YSc2Pd4In [R-3m], (10-10) surface plane, thickness t = 5.4 Å by r2SCAN -> work function 3.5 eV
Al2Se5 [C2/m], atomically thin sheet, 2-layer stack by HSE06+D3 -> electron effective mass 0.27 electron masses
MnCoPd3Ni3 [P4mm], Zn_Ni defect (next to 2 Co, 2 Mn, 6 Ni and 2 Pd), substituted fraction x = 1/12 by PBEsol -> substitution energy -0.4 eV
La2Y3 [R-3m], (0001) surface, 14.5 Å film by HSE06 -> density of states within about 0.2 eV of the Fermi level 1.542 states/eV per atom
NbIr [P4/mmm], Mo_Ir defect, substituted fraction x = 1/16 by HSE06 -> density of states within about 0.4 eV of the Fermi level 0.609 states/eV per atom
Al5As3Se3 [Pmm2] by LAK -> formation energy -0.7 eV per atom
CaZrF6 [Cmme], neutral V_Ca defect, supercell size: 32 atoms by HSE06 -> calculated widest gap near the Fermi level 5.405 eV, calculated gap between filled and empty levels 2.853 eV, net spin moment of the cell 2 μB, largest spin moment on one atom 0.486 μB
SrAg2Te2 [P-3m1] by N12 (remark: doubtful: it includes the strain energy of another functional's geometry) -> formation energy -0.6 eV per atom
SrPt3 [R-3m], neutral V_Pt defect (site 3 of 3), Pt-rich limit, 36-atom supercell by PET-OMAD-S (machine-learned potential) -> formation energy 1.9 eV
Ga3AlN3P [Pm], Zn_Ga defect (site 1 of 3), substituted fraction x = 1/12 by r2SCAN -> substitution energy 0.6 eV
Mn2FeCoN4 [I-4], Zn_Mn defect (site 1 of 2), substituted fraction x = 1/8 by HISS -> density of states within about 0.4 eV of the Fermi level 0.266 states/eV per atom
Sr3Ga3Si2SbO14 [P321] by SevenNet-l3i5 (machine-learned potential) -> shear modulus (Hill average) 43.82 GPa, Young's modulus (Hill average) 114.3 GPa, elastic constant C11 143.1 GPa, elastic constant C12 65.75 GPa, elastic constant C13 70.44 GPa, elastic constant C33 185.4 GPa
Ti4TaRu [C2/m] by r2SCAN -> volume 16 Å³ per atom
HfTi3Mn3Ir [Pmmm] by HISS -> calculated band gap 0.0 eV
ZrTiFe2 [P4/mmm], substitutional vanadium on the Ti site, substituted fraction x = 1/8 by r2SCAN+SOC (remark: doubtful: it includes the strain energy of another functional's geometry) -> substitution energy 0.9 eV
CuPN2 [I-42d], Sn substituting for P, 1 in 10 by HSE06 -> calculated widest gap near the Fermi level 2.571 eV, calculated gap between filled and empty levels 0.508 eV, net spin moment of the cell 1 μB, largest spin moment on one atom 0.630 μB
rutile SnO2 [P42/mnm], Ni substituting for Sn, 1 in 8 by HSE06 -> calculated gap between filled and empty levels 1.584 eV
Li5Tl2 [R-3m], neutral Li vacancy (site 1 of 3), 28-atom cell by r2SCAN+D3(BJ) -> density of states within about 0.4 eV of the Fermi level 0.337 states/eV per atom
K4PdAs2 [R-3m], (11-20) surface plane, thickness t = 8.3 Å by PBEsol -> calculated band gap 0.0 eV
Cd2SnSiP4 [I-4] by PBEsol -> volume 23 Å³ per atom
Ca2Pt3Cu [R-3m], neutral Cu vacancy, 24-atom cell by r2SCAN -> mean outward shift of the defect site's first shell of neighbours 0.024 Å, largest shift of a host atom 0.054 Å
Ba3Au4 [Immm], (010) surface plane, thickness t = 11.7 Å by MACE-MPA-0 (machine-learned potential) -> surface energy 0.4 J/m²
InAuZrTe3, thin (010)-oriented layer, slab thickness of about 8 Å, indexed in the ordered cell, In atoms nearest the surface replaced with Hg by HSE12s -> work function 5.4 eV
Ta2VFe [P4/mmm], (110) surface plane, thickness t = 6.5 Å by r2SCAN (remark: doubtful: it includes the strain energy of another functional's geometry) -> surface energy 2.7 J/m²